DFT results

Task: estimate the HSE06 hybrid DFT result for a Si dangling bond (backed by three Si) near the interface of HfO2 on Si(001) (0.6 Å into the Si from interface 1, the upper (001) face of Si against HfO2, total charge 0, reaction: Si-F + H2O → Si-OH + HF) (remark: one path at one site in one model; the bonds that change differ from those named; an end point may not be fully relaxed; more than one step, with one saddle converged; not checked against measurements).
Answer: transition-state energy ETS referenced to the isolated neutral passivated dangling bond and H2O(g) 0.94 eV